formula  system  functional  remark  result
gaseous TaI5  N2 bath gas at 100 Pa, reactant at 10 Pa  unimolecular rate theory on CCSD(T)//PBE0-D3(BJ)  the same calculation in ωB97M-V missed its lab check on main-group rates  log10 of an upper bound on the total one-step unimolecular decomposition rate in s⁻¹ (100 °C) -8.3; log10 of an upper bound on the total one-step unimolecular decomposition rate in s⁻¹ (200 °C) -3.3; log10 of an upper bound on the total one-step unimolecular decomposition rate in s⁻¹ (300 °C) -0.3; log10 of an upper bound on the total one-step unimolecular decomposition rate in s⁻¹ (400 °C) 1.5; temperature at which an upper bound on the total one-step unimolecular decomposition rate reaches 0.01 s⁻¹ 235 °C
gaseous WOI2  N2 bath gas at 100 Pa, reactant at 10 Pa  unimolecular rate theory on ωB97M-V//PBE0-D3(BJ)  this method missed its lab check on main-group rates  log10 of an upper bound on the total one-step unimolecular decomposition rate in s⁻¹ (100 °C) -29.5; log10 of an upper bound on the total one-step unimolecular decomposition rate in s⁻¹ (200 °C) -20.7; log10 of an upper bound on the total one-step unimolecular decomposition rate in s⁻¹ (300 °C) -15.1; log10 of an upper bound on the total one-step unimolecular decomposition rate in s⁻¹ (400 °C) -11.1
gaseous RuO3  N2 bath gas at 100 Pa, reactant at 10 Pa  unimolecular rate theory on ωB97M(2)//PBE0-D3(BJ)  the same calculation in ωB97M-V missed its lab check on main-group rates; the fastest channel needs a change of spin, so may be far slower  log10 of an upper bound on the total one-step unimolecular decomposition rate in s⁻¹ (100 °C) -48.6; log10 of an upper bound on the total one-step unimolecular decomposition rate in s⁻¹ (200 °C) -35.7; log10 of an upper bound on the total one-step unimolecular decomposition rate in s⁻¹ (300 °C) -27.3; log10 of an upper bound on the total one-step unimolecular decomposition rate in s⁻¹ (400 °C) -21.5
gaseous NH3  10 Pa in 100 Pa of N2  unimolecular rate theory on r2SCAN-D4//PBE0-D3(BJ)  the same calculation in ωB97M-V missed its lab check on main-group rates  log10 of an upper bound on the total one-step unimolecular decomposition rate in s⁻¹ (100 °C) -48.9; log10 of an upper bound on the total one-step unimolecular decomposition rate in s⁻¹ (200 °C) -36.3; log10 of an upper bound on the total one-step unimolecular decomposition rate in s⁻¹ (300 °C) -28.1; log10 of an upper bound on the total one-step unimolecular decomposition rate in s⁻¹ (400 °C) -22.3